First-principles data

[r2SCAN meta-GGA] ordered K₀.₅Na₀.₅NbO₃ [Pm, No. 6], -2.25% biaxial strain in the (001) plane, other dimensions held: strain-induced change in total energy = 15.42 meV/atom, ⟨σ_∥⟩ (tension positive) = -9.218 GPa